Calculated properties

Compound  Case  Functional  Remark  Result
CF2/H(1 ML, fcc)/Ru(0001)  0.99 intact molecules per nm²  r2SCAN+rVV10  not checked against measurements; at best metastable, as a reacted form is lower in r2SCAN+rVV10; a bond of the surface opens  E_ads (negative for stable adsorption) -1.67 eV
BuNH2 adsorbed on bare θ-TaN(0001), ending in Ta  1.12 intact molecules per nm²  r2SCAN+rVV10  this method missed its lab check; the surface is metastable, as it has a lower form  E_ads (negative for stable adsorption) -1.77 eV
atomic N adsorbed on TiN(111), with a full layer of NH in the places of the next N  coverage 1.08 per nm²  RPBE  not checked against measurements; an idealized termination; a bond of the surface opens  E_ads (negative for stable adsorption) -3.35 eV; adsorption energy per half N2 molecule consumed, free N2 as reference 1.71 eV
SnMe4 adsorbed on α-cristobalite SiO2(101) with 4.9 single silanols per nm²  0.61 intact molecules per nm²  HSE06-D3//r2SCAN+rVV10  the same calculation in r2SCAN+rVV10 missed its lab check  E_ads (negative for stable adsorption) -0.56 eV